Calculated properties

Task: estimate the r2SCAN result for titanium orthosilicate (P-6m2) (remark: doubtful).
Answer: average electron effective mass 6.84 m_0

Task: estimate the rSCAN result for ordered CdS0.5Se0.5 (R3m).
Answer: average electron effective mass 0.12 m_0